When an interstitial O2 molecule in amorphous In-Zn oxide (In:Zn = 1:3) (at a site beside a void where it rests at charge 0 as a triplet O2 molecule, with O bonded to Zn at 2.36 Å, and O bonded to Zn at 2.31 Å) is calculated with HISS (remark: a learned potential made the glass; not checked against measurements, and a related check on crystals missed; one site in one model; includes a lasting rearrangement of the glass), the E_c − ε(0/−2) is 1.30 eV and the E_c − ε(0/−1) is 1.57 eV.
When the reaction CoCl* → Co* + Cl* on Si-terminated CoSi2(111) precovered with 16.1 Si per nm² (1.12 nm² cell) is calculated with r2SCAN+rVV10//rev-vdW-DF2 (remark: the same calculation in rev-vdW-DF2 missed its lab check on clean surfaces' barriers), the forward activation barrier from the adsorbed reactant is 0.36 eV, the E_a,rev (from separately adsorbed products) is 0.33 eV and the ΔE_a,app (covered − clean), with gas-phase reference states is 0.51 eV.
When a free-standing 0.91 nm thick (111) film of Mo in Im-3m (10 atomic layers, 300 K, current along [10-1]) is calculated with DFT (r2SCAN) (remark: not checked against measurements), the Sharvin conductance per unit width with E_F shifted by -0.2 eV is 8.12 G₀/nm, the Sharvin conductance per unit width with E_F shifted by -0.1 eV is 6.47 G₀/nm, the Sharvin conductance per unit width with E_F shifted by +0.1 eV is 6.98 G₀/nm and the Sharvin conductance per unit width with E_F shifted by +0.2 eV is 6.29 G₀/nm.
We ran HISS + transition-state theory with a kT/h prefactor on an N dangling bond bonded to two Si, close to the interface of Si3N4 on polar GaN faces (2.7 Å into the amorphous Si3N4 from interface 1, the Ga face, (0001), of GaN against Si3N4, total charge 0, reaction: N• + H2 → N-H + H) (remark: one path at one site in one model; the bonds that change differ from those named; the released atom ends up bonded, not free; not checked against measurements) and found that its decadic logarithm of the forward rate constant in 1/s, corrected for zero-point energy, at 125 °C is 5.5, its decadic logarithm of the forward rate constant in 1/s, corrected for zero-point energy, at 400 °C is 8.8, its log10 k_r (s⁻¹, ZPE-corrected, T = 125 °C) is -13.4 and its log10 k_r (s⁻¹, ZPE-corrected, T = 400 °C) is -2.4.